First-principles data

Within PBE0, Cs2KYH6 (space group Fm-3m) is found to have a theoretical band gap of 4.63 eV.

Hf5Te4 (space group I4/m) was studied in DFT (PBEsol), where its formation energy equals -0.70 eV/atom.

Within DFT (r2SCAN), Lu3Cu2ZnN (space group Fd-3m) is found to have a volume of 16.4 Å³/atom.

Within DFT (r2SCAN), a (0001)-oriented surface of Ta3AuC2 (space group P-3m1) is found to have a surface energy of 1.10 J/m2.

Within r2SCAN+rVV10, Pb4Bi5Te5 (space group Imm2) is found to have a shear modulus of 15 GPa and a Young's modulus of 40 GPa.

Mg3C4H4I6 (space group P-3) was studied in hybrid DFT (HSE06), where its theoretical band gap equals 2.53 eV.

A (001)-oriented surface of KGd2H2S2 (space group I4/mmm) was studied in DFT (r2SCAN), where its work function equals 2.25 eV.

HfVGe (space group I4/mmm) was studied in a learned potential, on slabs that it relaxed and DFT didn't, where its mean surface energy of the equilibrium shape, from slabs that a learned potential relaxed and DFT didn't equals 2.39 J/m², its share of the equilibrium shape on its main form of face, from slabs that a learned potential relaxed and DFT didn't equals 48 %, its flatness of the equilibrium shape, from slabs that a learned potential relaxed and DFT didn't equals 1.01, its elongation of the equilibrium shape, from slabs that a learned potential relaxed and DFT didn't equals 1 and its sphericity of the equilibrium shape, from slabs that a learned potential relaxed and DFT didn't equals 0.94.

La3AlHf5Se3S10 (space group C2/m) was studied in DFT (r2SCAN), where its density equals 5.93 g/cm³, its cohesive energy equals 5.71 eV/atom and its states at Fermi level equals 0.323 per eV per atom.

The (111) surface of B33 HfPt (space group Cmcm) was studied in DFT (r2SCAN), where its work function equals 4.13 eV.

Within DFT (r2SCAN), spinel ZnAl2S4 is found to have a formation energy of -1.21 eV/atom.

Within hybrid DFT (HSE06), TlVSiO5 (space group P3121) is found to have a theoretical least direct gap of 3.91 eV.

Within DFT (r2SCAN), a (111)-oriented surface of B2 MgTl is found to have a surface energy of 0.51 J/m2.

Within r2SCAN+U, Cu5ZnGe5O14(CO4) (space group P1) is found to have a largest atomic moment of 0.70 μB, a magnetisation of 0.00 T and a lead of parallel spins over the best other order of -21.3 meV per magnetic atom.

A (012)-oriented surface of Ti3TaO3N (space group Pmm2) was studied in DFT (r2SCAN), where its surface energy equals 2.12 J/m2.

Within DFT (r2SCAN), SrIr2B2 (space group Fddd) is found to have a formation energy of -0.73 eV/atom.

An interstitial He atom in PdAl2 (space group Fm-3m) was studied in DFT (r2SCAN) (remark: in a cell of 12 atoms), where its binding energy of one added He atom equals -1.34 eV and its volume that one added He atom takes up equals 4.1 Å³.

Na2Ta6C7 (space group P-3m1) was studied in DFT (r2SCAN), where its magnetic moment equals 0.00 μB/atom.

Within r2SCAN+U+rVV10, Cu12Al13Ge3O31(OH) (space group Pm) is found to have a barrier to sliding of 3.59 meV/Å² and a barrier to sliding, at the harder gap if there are two of 3.59 meV/Å².

Within RPBE, a (0001)-oriented surface of Pt6TiV3Te3Se9S8 (space group P3) (slab: large) is found to have an adsorption energy of H by RPBE of 0.00 eV, an adsorption energy of OOH by RPBE of 4.55 eV and an adsorption energy of H less that of OOH by RPBE of -4.55 eV.

Li2Ca2Sn2Te5 (space group P-3m1) was studied in DD-RSH-CAM with spin-orbit coupling, where its theoretical excess of the least direct gap over the band gap by DD-RSH-CAM equals 0.00 eV.

Within hybrid DFT (HSE06), MgZnTaN3 (space group Cc) is found to have a theoretical least direct gap of 4.05 eV, a density of 6.68 g/cm³ and an energy above competing phases of 31 meV/atom.

SrTa2N2 (space group R-3m) was studied in DFT (r2SCAN), where its formation energy equals -1.03 eV/atom.

Within r2SCAN+rVV10, (COS)(CO2)7 (space group P21) is found to have a shear modulus of 5 GPa and a Young's modulus of 12 GPa.